Simulation summary

HSE06 predicts that Sn5PbS2Se4 in C2/m (remark: doubtful: it includes the strain energy of another functional's geometry) has an energy of mixing from Pb3SSe2 and Sn3SSe2 in the Immm structure of 5.064 meV/atom.
r2SCAN predicts that Cs2La2SSe3 in P3m1 (-0.75% equibiaxial strain in (0001)) has a strain normal to the (0001) plane of 0.511 %.
PBEsol predicts that CaHfSb2 in R3m has a lowest optical phonon at the zone centre (negative if imaginary) of 108.4 cm⁻¹.
optPBE-vdW predicts that BaCrNiAs2 in I-4m2 (at 8 GPa) has a volume of 19.2 Å³ per atom.
PBEsol gives MgZnHfTiN4 in P2/m a volume of 10.4 Å³ per atom.
PBEsol gives Ba2CuAgO3 in Cm a bulk modulus of 49 GPa.
HSE06 gives Li6S2Se in I4/mmm a calculated smallest direct gap of 4.359 eV.
r2SCAN gives Al7InO12 in Pm a volume of 11.2 Å³ per atom.
r2SCAN predicts that BaGa4 in I4/mmm has a resistivity at 300 K of 22.3 μΩ cm.
r2SCAN predicts that Ga2AlPSb2 in P3m1 (+2% biaxial strain in the (10-10) plane) has a lowest optical phonon at the zone centre (negative if imaginary) of 48.69 cm⁻¹.
N12 predicts that Sc3InY2N6 in Pmmm has a volume of 12.4 Å³ per atom.
LDA predicts that RbSrCO3F in P-6m2 has a static permittivity of 7.5.
LDA predicts that CsCl-type PdCu (-0.5% equibiaxial strain in (111)) has a density of states within about 0.2 eV of the Fermi level of 0.981 states/eV per atom, a mean Fermi velocity of 3.118 10⁵ m/s, an energy relative to the unstrained cell of 0.673 meV/atom and a mean in-plane stress, positive in tension of -1.898 GPa.
PET-MAD-S 1.6 (machine-learned potential) predicts that Hg5Cu in P4/mmm (remark: without LO-TO splitting) has a top optical phonon of 137 cm⁻¹.
MACE-MPA-0 (machine-learned potential) gives B5N2P2As in R3m (remark: without LO-TO splitting) a top optical phonon of 1002 cm⁻¹.
PET-OMat-S (machine-learned potential) predicts that LiFeF6 in R-3 (fixed LiOsF6 cell) has a lowest optical phonon at the zone centre (negative if imaginary) of 64.13 cm⁻¹.